{"formula": "monoclinic Ni3PtSiGe3", "sg": "Pm", "xc": "PBEsol", "distance from nickel to the closest atom in its first coordination shell [Å]": 2.309, "longest Ni bond length in the first coordination shell [Å]": 2.876}